We ran hybrid DFT (HSE06) on NiZnAl$_4$ (110) (I4$_1$/amd) (4.1 Å slab) and found that its density of states N(E) averaged over approximately E$_F$ ± 0.2 eV is 0.429 states/eV per atom.
When Mo$_2$PtPd$_6$ (100) (C2/m) (11.0 Å slab) is calculated with WC, the density of states N(E) averaged over approximately E$_F$ ± 0.2 eV is 0.889 states/eV per atom.
When zinc-site silver in CaCu$_2$Zn$_2$ (I4/mmm) (1/10 substitution) is calculated with HISS, the density of states N(E) averaged over approximately E$_F$ ± 0.4 eV is 0.348 states/eV per atom.
We ran DFT (PBEsol) on sulfur-site bismuth (next to 2 Cu) in RbGd$_2$CuS$_4$ (Cmcm) (1/16 substitution) and found that its calculated ε(lowest unoccupied) − ε(highest occupied) is 0.000 eV.